Calculated properties

According to DFT-HSE06, an O vacancy near the interface of SiO2 on the polar faces of Al0.25Ga0.75N (N-face (000-1) Al0.25Ga0.75N/a-SiO2 interface 2, site 1.4 Å into the SiO2, bonded to 2 Si) (remark: one site in one model; a metastable level; this method missed its lab check; includes rebonding) has a vertical level above valence band of Al0.25Ga0.75N (charge +1 to 0) of 4.23 eV, a relaxation energy after the vertical transition (charge +1 to 0) of 2.81 eV, a vertical level above valence band of Al0.25Ga0.75N (charge 0 to +1) of 0.15 eV, a relaxation energy after the vertical transition (charge 0 to +1) of 1.26 eV and a mass-weighted displacement ΔQ between the charge states (+1/0) of 9.3 amu^½ Å.